DFT-r2SCAN gives GaLuSrSiO6 (space group P2_1/c, #14) an enthalpy of formation of -3.13 eV/atom.
DFT-r2SCAN gives Hf2B2O7 (space group P-1, #2) an enthalpy of formation of -3.18 eV/atom.
DFT-HSE06 gives MoW3Ga2Cu2O16 (space group Pc, #7) an enthalpy of formation of -1.80 eV/atom.
DFT-r2SCAN gives Zn20Si20AsN39 (space group P1, #1) an enthalpy of formation of -0.91 eV/atom.
DFT-r2SCAN predicts that Ca8Hf3GeO16 (space group P21/m) has an enthalpy of formation of -3.32 eV/atom.
DFT-r2SCAN predicts that AlPtSi (space group P4/nmm, #129) has an enthalpy of formation of -0.76 eV/atom.
DFT-r2SCAN predicts that TiSi15C16 (space group P3m1, #156) has an enthalpy of formation of -0.26 eV/atom.
DFT-r2SCAN gives FeGe16Si6O48P (space group C2, #5) an enthalpy of formation of -2.07 eV/atom.
DFT-r2SCAN gives Ti3O2N2 (space group R-3m, #166) an enthalpy of formation of -2.45 eV/atom.
DFT-r2SCAN predicts that W6La3Sr4Ba2N18 (space group Immm, #71) has an enthalpy of formation of -1.18 eV/atom.
DFT-r2SCAN gives AlPdNiGe2 (space group P3m1, #156) an enthalpy of formation of -0.23 eV/atom.
DFT-r2SCAN gives SmSrNaO3 (space group Imm2, #44) an enthalpy of formation of -2.94 eV/atom.